Computed values

| Crystal | Space group | System | Method | Remark | Result |
|---|---|---|---|---|---|
| amorphous InGaZnO4 of low density (5.53 g/cm³) | - | O atom (bonded to 2 In and 1 Zn; 3.87 Å from the defect) at an O vacancy (charge +2; the missing O was bonded to 2 In and 1 Zn; nearest metals Zn at 2.8 Å, In at 2.9 Å, Zn at 3.2 Å, In at 3.3 Å and Ga at 3.6 Å) | r²SCAN | such values missed their lab check; a learned potential made the glass | ¹⁷O NMR quadrupolar coupling parameter C_Q -3.61 MHz; asymmetry parameter η of the electric field gradient tensor 0.52 |
| 3C-SiC | F-43m, #216 | iridium on the silicon site, minimum-energy configuration at every charge state | DD-r2SCAN | not checked against measurements | charge-state transition level (0/+) referenced to the VBM 2.03 eV; dε(+1/0)/dP, referenced to the VBM 4 meV/GPa; ∂(E_CBM − ε(+1/0))/∂P -6 meV/GPa |